Simulation summary

Formula & Space group & System & Method & Remark & Result \\
\hline
isolated slab with 5 metal-atom layers built from bulk ferroelectric Pca21 HfO$_{2}$ in the (111) orientation & - & polar axis along c, 1×2 supercell, 1 O²⁻ transferred from the negative to the positive surface per 90 Å² & r²SCAN+rVV10 & not checked against measurements & ECoN in cation layer 1 (numbered from the positive face of the polarization) 5.7; ECoN in cation layer 2 (numbered from the positive face of the polarization) 6.8; ECoN in cation layer 3 (numbered from the positive face of the polarization) 6.8; ECoN in cation layer 4 (numbered from the positive face of the polarization) 6.8; ECoN in cation layer 5 (numbered from the positive face of the polarization) 5.6 \\
H-terminated Si(110) (apart from the reaction site) & - & band of the bend of GeH bonded to Ge and two Si (2 modes per cell) at the reacting site before the step Cl* + H* → HCl(g) (at two bonded surface atoms (Ge-Cl and Ge-H)), 1.3 nm² supercell & PBEsol & not checked against measurements & integrated IR absorption intensity per cell, polarised along the surface normal 0.8 km/mol \\
oxygen vacancy in amorphous indium–zinc oxide (In:Zn atomic ratio 5:1) & - & 174-atom supercell, sample 2 & HSE06 + transition-state theory with r²SCAN prefactors & a learned potential made the glass; not checked against measurements & log10 D (cm²/s) at 100 °C, q = +2 -15.2; log10 D (cm²/s) at 200 °C, q = +2 -12.6; log10 D (cm²/s) at 300 °C, q = +2 -10.9; log10 D (cm²/s) at 400 °C, q = +2 -9.8 \\
Σ9 (111)/(-1-15)[1-10] asymmetric tilt grain boundary in diamond-cubic Ge & - & - & HSE06 & from thin grains and few k-points, so it can be tenths of an eV off; the two grains' band edges are offset, which narrows the gap & theoretical forbidden gap 0.13 eV; E$_{HO}$ − E$_{VBM}$(bulk) 0.12 eV; lowest empty level relative to the bulk CBM -0.38 eV \\
anatase (TiO$_{2}$) & - & Cu$_{\mathrm{Ti}}$, charge 0, spin 3/2, about C2v symmetry, nucleus: Ti with 6 O at 1.81 to 2.10 Å, 3.15 Å from the atom with the most spin, mean of 2 alike & DD-PBE0 on HSE06 geometries & a lower, rearranged state exists & Voronoi spin population of the atom -0.022 electrons \\
Mo in place of one N atom 2.1 Å below the TiN(100) surface & - & - & BEEF-vdW on rescaled rev-vdW-DF2 geometries & the same calculation in rev-vdW-DF2 missed its lab check on pure metals; metastable, as a structure with a displaced host atom lies over 1 eV lower & substitution energy (Mo taken from solid Mo, N returned to gaseous NH3 minus 3/2 H2) 9.83 eV; segregation energy relative to the equivalent site 4.3 Å below the surface (negative if this site is favored) 0.32 eV \\
YGaI & P$\bar{3}$m1, No. 164 & r²SCAN geometry & LAK & without dispersion, so weakly bound layers or chains may lie too far apart & average carrier speed at the Fermi level 2.79 ×10⁵ m/s \\
H$_{2}$* → 2 H* on Cp-precovered Rh(111) (1.3 Cp/nm²) & - & 1.57 nm² surface supercell & optB88-vdW//rev-vdW-DF2 & the same calculation in rev-vdW-DF2 missed its lab check on clean surfaces' barriers & reverse activation barrier from the separately adsorbed products 0.61 eV; apparent activation barrier, referenced to the gas-phase reactant -0.31 eV \\
Ge dangling bond back-bonded to three Ge atoms near the GeO$_{2}$/Ge(001) interface & - & 1.5 Å into the Ge from interface 2, total charge +1, reaction: Ge-H + H in a bond of the channel → bare Ge + H2 & HISS & one path at one site in one model; an end point may not be fully relaxed; not checked against measurements & IS energy vs. isolated DB⁰ + H$_{2}$(g) + h⁺ at the Ge VBM -0.02 eV \\
crystalline LaF$_{3}$ & P-3c1 & etch reaction LaF3(s) + 2 Hhfac(g) → LaF(hfac)2(g) + 2 HF(g) & r²SCAN+rVV10 & - & ΔE$_{rxn}$ per atom removed (overall reaction) 3.66 eV \\
EI fragmentation AgCl(C$_{2}$H$_{4}$) + e⁻ → [C$_{2}$H$_{4}$]⁺ + AgCl + 2e⁻ (gas phase) & - & - & PBE0-D3(BJ)//ωB97X-D3(BJ) & not checked against measurements & 0 K thermochemical threshold energy 11.38 eV \\
NiSi & Pnma, No. 62 & P trapped at a vacancy of Ni, P coordinated by 5 Ni and 3 Si, one Si displaced from its lattice site onto the Ni sublattice & r²SCAN & - & partial charge on phosphorus from Bader analysis -0.62 e; QTAIM atomic basin volume of P 14.8 Å³ \\
Σ13 (31-40)[0001] symmetric tilt grain boundary in hcp Ru & - & - & PBEsol + Landauer transport & the same calculation in r2SCAN missed its lab check & specific resistance (resistance × area) 0.698 fΩ m²; 1 − T̄ (T̄ = mean electron transmission probability) 50.3 %; area-normalised Landauer conductance, G/A 0.7201 ×10¹⁵ S/m² \\
InGaZnO$_{4}$ in a low-density amorphous state at 4.75 g/cm³ & - & O atom (bonded to 2 Ga and 1 Zn; 2.93 Å from the defect) at an O vacancy holding one H (charge +1; as H on metal; the missing O was bonded to 1 Ga and 3 Zn; nearest metals Ga at 1.7 Å, Zn at 2.0 Å, Zn at 2.3 Å, Zn at 2.6 Å and Ga at 3.8 Å) & r²SCAN & such values missed their lab check; a learned potential made the glass & ¹⁷O quadrupolar coupling constant C_Q 4.72 MHz; EFG asymmetry parameter η 0.77 \\
Ca and Hf co-doped wurtzite AlN (25% and 25% of cation sites, respectively) & - & fully relaxed Al$_{24}$Ca$_{12}$Hf$_{12}$N$_{48}$ supercell, one special quasi-random structure & r²SCAN & the same calculation in r2SCAN+rVV10 missed its lab check & thickness-mode electromechanical coupling coefficient kt² 22.7 % \\
aqueous-phase rupture of the Si–O linkage in Si(OSiH$_{3}$)$_{3}$-OH, a cluster mimicking SiO$_{2}$, by HF$_{2}$⁻ in the presence of NH$_{4}$⁺ & - & associative reaction path, 1 M etchant as a preformed complex, 3 added explicit waters & ωB97M-V/SMD//B3LYP-D4 & this method missed its lab check & gas-phase electronic energy component of the Gibbs free energy of activation at 25 °C -32.9 kJ mol⁻¹; continuum solvation contribution to ΔG‡ at 25 °C 10.4 kJ mol⁻¹; ΔZPVE term in ΔG‡ (25 °C) 12.5 kJ mol⁻¹; thermal enthalpy contribution to ΔG‡ at 25 °C -2.7 kJ mol⁻¹; entropic contribution (−TΔS‡) to the Gibbs free energy of activation at 25 °C 61.9 kJ mol⁻¹ \\
gas-phase dissociation NiCl2(py) → NiCl2 + pyridine & - & py: pyridine & B2GP-PLYP-D3(BJ)//ωB97X-D3(BJ) & not checked against measurements & bond dissociation energy (BDE) at 0 K 1.50 eV \\
Ge- and Ti-codoped o-Hf$_{0.5}$Zr$_{0.5}$O$_{2}$ (Pca2₁), Ge at 6.25% and Ti at 6.25% of the cation sublattice & - & fully relaxed Hf$_{14}$Zr$_{14}$Ge$_{2}$Ti$_{2}$O$_{64}$ supercell, one special quasi-random structure & PBEsol & - & ε$_{r}$^S (static, mean) 28.8; static relative permittivity ε$_{r}$ along the long axis a at constant strain 22.2; b-axis static k value at fixed strain 32.5; clamped static relative permittivity along the polar axis c 31.6 \\
amorphous HfO2 on amorphous In2O3 & - & O atom (bonded to 4 In at 2.13 to 2.34 Å; 1.0 Å into the amorphous In2O3 from the interface) in a stack & r²SCAN ΔSCF on HSE06 geometries & atoms' shifts narrowly missed their lab check; one small model of the interface & ΔBE(O 1s) vs. the amorphous In$_{2}$O$_{3}$ interior mean 0.00 eV \\
a free-standing (010) film of 10 cation layers cut from β (C2/m) Ga2O3 & - & indexed on a 12.2 × 3.0 × 5.8 Å cell, with 7 H2O taken up on each face per 69 Å² cell & PBEsol on r²SCAN+rVV10 geometries & the same calculation in r2SCAN+rVV10 missed its lab check & γ$_{surf}$ (mean of both faces, relative to the crystal and free H2O at 0 K) -0.57 J m⁻²; mean H$_{2}$O uptake energy per molecule, relative to the adsorbate-free film (negative if downhill) -1.190 eV \\
an O vacancy with added S near the interface of amorphous Al2O3 on amorphous InGaZnO4 & - & 1.2 Å into the amorphous Al2O3 from interface 1 & r²SCAN & one site in one model; includes a wider rearrangement of the stack; a lower structure may be missing; not checked against measurements & passivation reaction energy (negative if exothermic) exchanging atoms with orthorhombic S8 (Fermi level at mid-gap of amorphous InGaZnO4) 1.99 eV; ΔE$_{rxn}$ for passivation from H$_{2}$S releasing H$_{2}$ (exothermic negative), at mid-gap E$_{F}$ of amorphous InGaZnO$_{4}$ 2.27 eV \\
the gas-phase dissociative electron attachment e⁻ + AlH2(OSiMe3) → AlH2 + OSiMe3⁻ & - & - & B2GP-PLYP-D3(BJ)//ωB97X-D3(BJ) & not checked against measurements & 0 K thermochemical threshold energy 2.90 eV \\
Ir & - & Zn$_{\mathrm{Ir}}$ & RPBE & the same calculation in PBEsol missed its lab check & trace of the relaxation volume tensor -0.3 Å³; strain derivative of the formation energy under tensile biaxial strain in the (111) plane 8 meV/%; strain coefficient of the formation energy for uniaxial stress along [100], tension positive 2 meV/% \\
Si-terminated fluorite NiSi2(111) with 15.9 O atoms per nm², deposited at random and annealed & - & mean of 2 samples, cut with its top layer 0.78 Å above the next (Ni) layer, 151 Å² surface cell & r²SCAN & - & mean length of the Si–O bonds joining the added atoms to the substrate 1.65 Å \\